Calculated properties

Within revTPSS, Zr3PtS4Se4 (P3m1) (remark: doubtful: it includes the strain energy of another functional's geometry) is found to have an energy of mixing from PtSSe and ZrSSe in the P3m1 structure of 72.92 meV/atom.